First-principles data

crystal  space group  case  method  remark  result
B6P  R-3m  -  LDA  without LO-TO splitting  highest zone-center phonon frequency 1069 cm-1
rhombohedral PbCdI₄  R3̄m, rhombohedral  -  PBE+D3(BJ)  -  mean electron effective mass 0.42 m_e
monoclinic Cs₂Co₂ZnO₄  C2/c, monoclinic  -  PBE+U  -  lattice constant a 15.87 Å; lattice constant b 6.794 Å; lattice constant c 5.889 Å; β of the conventional cell 101.2 °
orthorhombic TiTaGe₂Si₂  F222, orthorhombic  -0.75% uniaxial strain along [100]  PBEsol  -  volume 15 Å³/atom